DFT results

Task: estimate the transition-state theory on HSE06-D3(BJ)//r²SCAN+rVV10 result for the etch step (*O)3Si(CH3) + O(g) → (*O)3Si(CH2•) + OH(g) (O• taking H) on hydroxylated α-cristobalite SiO2(101) with 4.9 single silanols per nm² (cell area 1.63 nm²) (remark: this method missed its lab check on barriers; semilocal DFT tends to lower or remove radicals' barriers).
Answer: base-10 logarithm of the forward rate per unoccupied site in s⁻¹, from the gas at 1 Torr, 25 °C 4.8, base-10 logarithm of the forward rate per unoccupied site in s⁻¹, from the gas at 1 Torr, 250 °C 4.5, base-10 logarithm of the forward rate per unoccupied site in s⁻¹, from the gas at 1 Torr, 600 °C 4.4, log10(k/s⁻¹) from the adsorbed state at 25 °C 10.5 and log10(k/s⁻¹) from the adsorbed state at 250 °C 11.3

Task: estimate the transition-state theory on r²SCAN+rVV10 result for the reaction Si2H6(g) → Si2H5* + H* (dissociative adsorption) at the two atoms of one dimer (bare Si and bare Si) on clean Si0.5Ge0.5(001)-2×1 (2.46 nm² cell) (remark: this method missed its lab check on barriers; one random arrangement of the alloy).
Answer: log10 of the rate in s⁻¹ per unoccupied site for gas-phase reactant at 1 Torr crossing the barrier at 400 °C 3.8, log10 of the rate in s⁻¹ per unoccupied site for gas-phase reactant at 1 Torr crossing the barrier at 600 °C 3.4, log10 of the rate in s⁻¹ per unoccupied site for gas-phase reactant at 1 Torr crossing the barrier at 800 °C 3.1, log10 of the rate in s⁻¹ per unoccupied site for gas-phase reactant at 1 Torr crossing the barrier at 1000 °C 2.9, log10(k/s⁻¹) from the adsorbed state at 400 °C 10.0 and log10(k/s⁻¹) from the adsorbed state at 600 °C 10.5